Calculated properties

crystal; space group; method; shear elastic modulus [GPa]; E-modulus [GPa]; measured
Mn3Sn(PO4)4; Pm; r2SCAN+U; 41; 94; -
orthorhombic CaRhP; Pnma; r2SCAN+rVV10; 56; 138; -
cubic ScTi3N4; Pm-3m; r2SCAN; 195; 472; -
orthorhombic CaY2Te4; Pnma; r2SCAN; 21; 54; -
orthorhombic Co3AlSi5; Imm2; r2SCAN; 61; 165; -
Lu3MgC; Pm-3m; r2SCAN; 59; 140; -
tetragonal strontium molybdate; -; r2SCAN+rVV10; 37; 96; shear modulus = 33 GPa, Young's modulus = 87 GPa
cubic TaFe4Ir; F-43m; r2SCAN; 94; 244; -
rhombohedral Fe3Al13; R3c; r2SCAN; 73; 185; -
tetragonal Mn2FeB2; P4/mbm; r2SCAN; 163; 393; -
rock-salt KBr; Fm-3m; r2SCAN+rVV10; 9; 24; shear modulus = 7.94 GPa (rock salt, 293 K, Hill average of single-crystal constants, resonance), Young's modulus = 27.4 GPa
hexagonal Pt2InBi; P-6m2; r2SCAN; 40; 108; -
Cu2GeTe2Se; Cmc21; r2SCAN; 26; 68; -
Co13Pt3; P-6m2; PBEsol; 111; 290; -
tetragonal Nb4CrSi3; I4/mcm; PBEsol; 114; 290; -
hexagonal MnPtAl; P-62m; r2SCAN; 50; 133; -